First-principles data

* initially bare Mo(110), after adsorbing 1.2 Br per nm², 0.84 nm² cell: RPBE//r2SCAN+rVV10 (remark: r2SCAN+rVV10 missed its lab check on level shifts) E_vac − EF 4.27 eV, change in surface work function compared with the surface before modification -0.11 eV
* shorted FeCAP made of (001)-oriented Pca21 Hf0.5Zr0.5O2 and (0001)-oriented, boron-terminated TiB2 electrodes, 8 cation planes thick, ordered alloy, AlB2-type TiB2 strained to fit the film, abrupt single-domain model, polarization counted from cubic fluorite, at the interface that the polarization points away from: r2SCAN+rVV10 (remark: not checked against measurements) surface density of contacts between the film's O and the electrode's B 12.6 per nm², shortest O(film)–B(electrode) distance 1.47 Å, average O(film)–B(electrode) contact distance 1.51 Å, surface density of contacts between the film's Zr and the electrode's B 7.6 per nm², shortest Zr(film)–B(electrode) distance 2.62 Å, average Zr(film)–B(electrode) contact distance 2.79 Å
* amorphous Al2O3 with 7.2 OH/nm², MoO2Cl2 adsorbed on a full inhibitor layer of isopropanol (bound by iPrOH + OH* → C3H7O* + H2O; 3.6 per nm²), supercell area 1.11 nm², p_gas = 10 Pa: transition-state theory on rev-vdW-DF2//r2SCAN+rVV10 (remark: not checked against measurements; one patch of a glass that a learned potential made; the slab has a lower form; with estimated vibrations) log10 of the equilibrium fractional coverage of the molecular (non-dissociated) precursor state at 400 °C, ignoring its reactions -12.1
* APB with fault vector 1/2[1 -1 1] lying on (3 1 0) in RuAl of the CsCl type: r2SCAN + Landauer transport (remark: this method missed its lab check on pure metals' clean boundaries) AR 2.24 fΩ m², ⟨R⟩, average electron reflection probability 74.5 %, Landauer–Büttiker conductance per unit area 0.3322 ×10¹⁵ S/m²
* second intermediate in the aqueous oxidation of the Si-H bond of Si(NH2)3-H (a cluster model of hydrogen-rich nitride or polysilazane) by H2O2, 3 further explicit waters, etchant at 1 mol/L, multistep oxidation; at this point: adduct: B3LYP-D4/C-PCM length of the Si–H bond to the leaving group 1.483 Å, Si-O bond length (entering group) 1.684 Å, angle subtended at the central atom by the added group and the leaving group 117 degrees
* (112) tungsten silicide surface (space group I4/mmm), outer planes as cut: Si/Si/W/Si at depths of 0.0/0.7/1.3/2.0 Å, axes: 3.2 × 3.2 × 7.9 Å: optB88-vdW//rev-vdW-DF2 (remark: not checked against measurements) electron work function 4.72 eV; vs experiment: WSi2 (I4/mmm): work function = 4.62 eV
* titanium monoboride (space group Pnma): DFT (PBEsol) (remark: not checked against measurements) electron-phonon coupling parameter 0.270, transport e-ph coupling strength in the a direction, λtr,a 0.279, λtr (∥ b) 0.336, c-axis transport electron–phonon coupling constant 0.290, logarithmic mean phonon energy, ω_log 38.5 meV
* amorphous mixed oxide of indium, gallium and zinc in the atomic proportions 1:3:2, Zn atom (bonded to 4 O at 1.92 to 2.07 Å), undefected host, quenched structure no. 7: HSE06 on r2SCAN geometries (remark: such values missed their lab check; a learned potential made the glass) ⁶⁷Zn NQCC (C_Q) 23.1 MHz
* rutile TiO2 with 2 La for Ti and 1 O vacancy in 8 formula units, lowest arrangement found, (110) film at -2% biaxial strain, space group P1: DFT (PBEsol) (remark: not checked against measurements; the rutile cell is probably only metastable; the rutile cell is partly reconstructed; for one orientation of the dopants) deformation energy vs. the unstressed lattice 19.3 meV per formula unit, in-plane stress (σxx + σyy)/2 (tensile positive) -4.2 GPa
* gas-phase dissociative electron attachment e⁻ + Ir(allyl)(CO)3 → Ir(CO)3 + allyl⁻: ωB97M-V//ωB97X-D3(BJ) (remark: not checked against measurements) 0 K thermochemical limit for the reaction 2.42 eV
* zirconium-doped wurtzite AlN (6.25% of the cation sites) with 2.08% compensating cation vacancies, (0001)-oriented film at +1% biaxial strain, single Al44Zr3N48 special quasirandom structure: DFT (LDA) (remark: the same calculation in r2SCAN+rVV10 missed its lab check) k_t² 16.3 %
* 6-atom Cu cluster on the W(110) surface, no chemical reaction with the support: DFT (PBEsol) (remark: the same calculation in r2SCAN+rVV10 missed its lab check) energy of the heaped or upright form less the flat-lying form 1.04 eV